Simulation summary

TASK gives a (100) slab of MgCaSi2P4 [I-4, No. 82] (slab thickness = 12.6 Å) an E_vac − E_VBM of 5.53 eV.

N12-SX predicts that a (110) slab of Cu2MgSiS2Se2 [Fmm2, No. 42] (slab thickness = 5.5 Å) has an E_vac − E_VBM of 6.46 eV.

DFT-HSE06 predicts that a two-dimensional crystal of ZIS (remark: doubtful) has an E_vac − E_VBM of 4.27 eV.

DFT-HSE06 gives a (001) slab of GaAgOS [P21/c, No. 14] (slab thickness = 11.6 Å) an E_vac − E_VBM of 6.82 eV.

BLYP predicts that a (11-20) slab of barium metatantalate [P-31m, No. 162] (slab thickness = 5.3 Å) has an E_vac − E_VBM of 5.82 eV.

r2SCAN+rVV10 gives a (11-20) slab of InNiRbCl6 [P312, No. 149] (slab thickness = 12.7 Å) an E_vac − E_VBM of 7.06 eV.

DFT (LDA) predicts that a (11-20) slab of Hg2Cd2SSe3 [P3m1, No. 156] (slab thickness = 10.7 Å) has an E_vac − E_VBM of 5.81 eV.

DFT-r2SCAN predicts that a film with its surfaces parallel to the (10-10) planes of rubidium monoxide (thickness ~14 Å, Cs replacing the outermost Rb atoms) has an E_vac − E_VBM of 1.82 eV.

OFR2 predicts that the (10-11) surface of CaHfO3 [R-3] (9.1 Å film) has an E_vac − E_VBM of 5.03 eV.

DFT-HSE06 predicts that a (001) slab of RbSbO2 [C2/c, No. 15] (slab thickness = 7.0 Å) has an E_vac − E_VBM of 4.94 eV.

DFT-r2SCAN predicts that a (010) slab of HgTl2Se2 [Pbam, No. 55] (slab thickness = 17.1 Å) has an E_vac − E_VBM of 5.28 eV.

r2SCAN+rVV10 predicts that a two-dimensional crystal of Th2S2SeH2 [R-3m, No. 166] (thickness of 3 layers) has an E_vac − E_VBM of 7.44 eV.

mTASK predicts that a (010) slab of RaS2 [C2/c, No. 15] (slab thickness = 9.6 Å) has an E_vac − E_VBM of 4.27 eV.

DFT-PBEsol predicts that a (001) slab of ferric vanadate-IV (slab thickness = 7.1 Å) (remark: not the ground state) has an E_vac − E_VBM of 5.97 eV.

DFT-PBEsol gives a (11-20) slab of Al2In3N4As [R3m, No. 160] (slab thickness = 3.5 Å) an E_vac − E_VBM of 5.58 eV.

vdW-DF2 gives a (110) slab of Al2SbBi [I-42d, No. 122] (slab thickness = 13.3 Å) an E_vac − E_VBM of 4.59 eV.

r2SCAN+SOC gives a (100) slab of SrBaSi [Pnma, No. 62] (slab thickness = 4.2 Å) an E_vac − E_VBM of 2.24 eV.

r2SCAN+D3(BJ) predicts that a sheet of AsP5 [Cm] (1 layer) (remark: doubtful) has an E_vac − E_VBM of 5.22 eV.

DFT-r2SCAN gives a sheet of SnPS3 [R-3] (1 layer) an E_vac − E_VBM of 5.94 eV.

rMS-RPBEl gives a (11-20) slab of Zn3CdSe2Te2 [P3m1, No. 156] (slab thickness = 6.3 Å) an E_vac − E_VBM of 5.55 eV.

DFT (LDA) predicts that a (10-10) slab of Bi2BaLi4 [R-3m, No. 166] (slab thickness = 7.0 Å) (remark: doubtful: the cells may differ in a second way, such as a distortion that only some of them made, so their differences needn't come from the stated change) has an E_vac − E_VBM of 3.20 eV.

DFT-HSE06 predicts that a film with its surfaces parallel to the (001) planes of AgBS2 (around 9 Å in thickness, indices relative to the ordered structure's axes) has an E_vac − E_VBM of 6.63 eV.

DFT-r2SCAN gives a (100) slab of Al2InP2Sb [Imm2, No. 44] (slab thickness = 12.3 Å) an E_vac − E_VBM of 5.16 eV.

HISS predicts that a (110) slab of AgAsO3 [C2/m, No. 12] (slab thickness = 16.3 Å) has an E_vac − E_VBM of 7.65 eV.